{"formula": "polar orthorhombic (Pca21) ZrO2 with Dy on 6.25% of the cation sites and compensating vacancies on 1.56% of the O sites", "case": "stress-free, one quasi-random Zr30Dy2O63 cell, uniform polarization reversal through the tetragonal structure", "xc": "r2SCAN+rVV10", "remark": "4f levels left out", "transition-state cell volume normalised by the number of cation sites [Å³]": 34.27, "calculated E_gap (at the transition state) [eV]": 4.0}
{"formula": "antipolar orthorhombic HfO2 (Pbca) with 12.5 cat.% La, 6.25 cat.% Ti and charge-compensating oxygen vacancies (3.12% of O sites)", "case": "stress-free, one quasi-random Hf26La4Ti2O62 cell", "xc": "r2SCAN+rVV10", "V/N_cation [Å³]": 34.16}
{"formula": "zinc blende Al0.75Sc0.25N with Y on 4.17% of the cation sites", "case": "stress-free, one quasi-random Al34Sc12Y2N48 cell", "xc": "r2SCAN+rVV10", "V/N_cation [Å³]": 23.18}
{"formula": "polar orthorhombic (Pca21) Hf0.5Zr0.5O2 with Al on 6.25% of the cation sites and compensating vacancies on 1.56% of the O sites", "case": "(001) film at -1% biaxial strain, one quasi-random Hf15Zr15Al2O63 cell, uniform polarization reversal with oxygen crossing the cation planes, through Pbcm", "xc": "r2SCAN+rVV10", "transition-state cell volume normalised by the number of cation sites [Å³]": 32.25, "calculated E_gap (at the transition state) [eV]": 3.8}
{"formula": "monoclinic P21/c Hf0.5Zr0.5O2", "case": "clamped to the polar phase's (111) plane at +3% biaxial strain, in its own lowest orientation, one quasi-random Hf16Zr16O64 cell", "xc": "r2SCAN+rVV10", "V/N_cation [Å³]": 33.98, "average in-plane stress (positive = tensile, negative = compressive) [GPa]": 0.8}
{"formula": "polar orthorhombic ZrO2 (space group Pca2_1) with 12.5% of the cations replaced by Y and 6.25% by Mo", "case": "stress-free, one quasi-random Zr26Y4Mo2O64 cell, uniform polarization reversal through the tetragonal structure", "xc": "r2SCAN+rVV10", "transition-state cell volume normalised by the number of cation sites [Å³]": 34.78, "calculated E_gap (at the transition state) [eV]": 2.3}
{"formula": "(Zn, Hf) co-doped layered hexagonal GaN with 4.17% Zn and 4.17% Hf on the cation sites, layers held flat", "case": "stress-free, one quasi-random Ga44Zn2Hf2N48 cell", "xc": "r2SCAN+rVV10", "V/N_cation [Å³]": 22.49, "ratio of lattice constants c/a": 1.417}
{"formula": "Y,Ce-codoped polar orthorhombic (Pca2_1) Hf0.5Zr0.5O2 with Y on 12.5% and Ce on 6.25% of the cation sites and compensating vacancies on 3.12% of the O sites", "case": "stress-free, one quasi-random Hf13Zr13Y4Ce2O62 cell", "xc": "r2SCAN+rVV10", "remark": "the polar phase is strongly distorted; a more distorted form of the stress-free polar phase is lower", "V/N_cation [Å³]": 34.51, "mean polar displacement of the anions from their fluorite sites [Å]": 0.178}
{"formula": "polar orthorhombic (Pca21) ZrO2 with Sr on 3.12% of the cation sites and Mo on 3.12% of the cation sites", "case": "stress-free, one quasi-random Zr30SrMoO64 cell", "xc": "r2SCAN+rVV10", "V/N_cation [Å³]": 34.19, "mean polar displacement of the anions from their fluorite sites [Å]": 0.281}
{"formula": "polar orthorhombic (Pca21) Hf0.5Zr0.5O2 with La on 6.25% of the cation sites and compensating vacancies on 1.56% of the O sites", "case": "(001) film at +2% biaxial strain, one quasi-random Hf15Zr15La2O63 cell, lowest unconstrained path found for polarization reversal in 32 formula units", "xc": "r2SCAN+rVV10", "transition-state cell volume normalised by the number of cation sites [Å³]": 35.39, "calculated E_gap (at the transition state) [eV]": 3.9}
{"formula": "polar o-phase of ZrO2 (Pca2₁)", "case": "(001) film at -2% biaxial strain, uniform polarization reversal with the polar and spacer layers swapping roles", "xc": "r2SCAN+rVV10", "transition-state cell volume normalised by the number of cation sites [Å³]": 33.04, "calculated E_gap (at the transition state) [eV]": 4.7}
{"formula": "HfO2 in the tetragonal P42/nmc structure with Gd replacing 6.25% of the cations, charge-balanced by vacancies on 1.56% of the O sites", "case": "clamped to the polar phase's (111) plane at 0% biaxial strain, in its own lowest orientation, one quasi-random Hf30Gd2O63 cell", "xc": "r2SCAN+rVV10", "remark": "the tetragonal cell is distorted, and is tetragonal only on average", "V/N_cation [Å³]": 33.42, "average in-plane stress (positive = tensile, negative = compressive) [GPa]": 0.3}
{"formula": "polar orthorhombic (Pca21) HfO2 with Zr on 50% of the cation sites, with the dopants filling adjacent cation planes in turn, normal to the polar phase's c axis", "case": "stress-free, Hf16Zr16O64 cell, lowest unconstrained path found for polarization reversal in 32 formula units", "xc": "r2SCAN+rVV10", "transition-state cell volume normalised by the number of cation sites [Å³]": 33.20, "calculated E_gap (at the transition state) [eV]": 4.6}
{"formula": "polar Pca2₁ phase of ZrO2 with 12.5 cat.% Y and F on 6.25% of anion sites", "case": "stress-free, one quasi-random Zr28Y4O60F4 cell", "xc": "r2SCAN+rVV10", "V/N_cation [Å³]": 34.69, "mean polar displacement of the anions from their fluorite sites [Å]": 0.278}
{"formula": "tetragonal (P42/nmc) HfO2 with La on 3.12% of the cation sites, Al on 3.12% of the cation sites and compensating vacancies on 1.56% of the O sites", "case": "stress-free, one quasi-random Hf30LaAlO63 cell", "xc": "r2SCAN+rVV10", "remark": "the tetragonal cell is distorted, and is tetragonal only on average", "V/N_cation [Å³]": 33.02}
{"formula": "Hf0.5Zr0.5O2:Ge (Pca2₁, Ge on 6.25% of cation sites)", "case": "(111) film at -2% biaxial strain, one quasi-random Hf15Zr15Ge2O64 cell, uniform polarization reversal with oxygen crossing the cation planes, through Pbcm", "xc": "r2SCAN+rVV10", "transition-state cell volume normalised by the number of cation sites [Å³]": 32.04, "calculated E_gap (at the transition state) [eV]": 4.2}